We ran r2SCAN-D4//ωB97X-D3(BJ) on the gas-phase dissociative electron attachment e⁻ + Ir(allyl)(CO) → Ir(CO)⁻ + allyl (remark: not checked against measurements) and found that its thermochemical threshold at 0 K is 1.60 eV.